Q: What does r2SCAN give for Ti on Ga's site in β-Ga2O3 (C2/m) (on the Ga site with 6 O neighbours at a mean 2.00 Å, net spin 0 μB at charge +1 and 1 μB at charge 0) (remark: the host also self-traps holes; from an extrapolated curve; such barriers missed their lab check, and real ones can be far lower)?
A: The Marcus capture barrier (hole capture at charge 0) is 1.31 eV.